[TPSS] CO₂ [P4₂/mnm, #136]: energy relative to the Cc phase = 936.6 meV per atom